Computed values

At the PBEsol+DMFT level, Fe5Co3B8 in Cm, no. 8 shows a calculated band gap of 0.00 eV.

At the GW (G0W0@r²SCAN) level, C4H10F4GeS2 in P2_1/c, no. 14 (at 6 GPa) shows a calculated band gap of 7.47 eV.

At the PET-OMat-S (machine-learned potential) level, FeCuBi2O6 in R3 (remark: not the ground state) shows a lowest optical phonon at the zone centre (negative if imaginary) of 92.46 cm⁻¹.

According to r2SCAN, BaAg4Se3 in Cmcm, no. 63 has an electron effective mass of 0.17 electron masses.

At the r²SCAN+D3(BJ) level, C14H12N2O4 in P-1, no. 2 (at 1.5 GPa) (remark: doubtful: the cell's symmetry or starting geometry may have kept it from a lower structure) shows a calculated band gap of 3.02 eV.

At the HSE06 level, FrKMnF5 in Pmmm (+1.8% shear strain between [001] and [100]) shows a magnetic moment of 0.00 μB per atom.

According to r2SCAN, Ca2TaPbO6 in R3, no. 146 (remark: doubtful: the average over energy may be far from the value at the Fermi level itself, and can even change the other way) has a density of states within about 0.2 eV of the Fermi level of 0.353 states/eV per atom.

At the r²SCAN+rVV10 level, ordered Zr0.75Ti0.25O2 in P-43m, no. 215 (at 2.5 GPa) (remark: doubtful) shows a hole mass (harmonic mean over directions) of 2.323 m_e.

According to HSE06, BaTiH4 in R-3m, no. 166 has a volume of 11.6 Å³ per atom.

At the PBEsol level, Zn2Cd2S2SeTe in Ama2, no. 40 (remark: doubtful: the gap is so narrow that the bands may be inverted) shows an electron effective mass of 0.09 electron masses.

At the PBEsol+SOC level, EuAg4Sn in F-43m, no. 216 shows a density of states within about 0.2 eV of the Fermi level of 0.909 states/eV per atom, a largest spin moment on one atom of 6.509 μB and a largest orbital moment on one atom, in size of 0.337 μB.

At the r²SCAN+D3(BJ)-ATM+SOC level, Xe in P6_3/mmc, no. 194 (at 1.5 GPa) shows a volume of 49.0 Å³ per atom.

At the r²SCAN+D4 level, C10H8N6 in P2_1/c, no. 14 (+2.25% shear strain between [100] and [010]) shows a calculated smallest direct gap of 3.459 eV.

According to r2SCAN, YScCu2O4 in P-3m1 has an electron effective mass of 0.97 electron masses.

At the DD-r²SCANH level, BaWO4 in I4_1/amd, no. 141 shows a calculated band gap of 7.81 eV.

According to PBEsol, Ni4Au5 in I4/mmm, no. 139 has a volume of 14.1 Å³ per atom.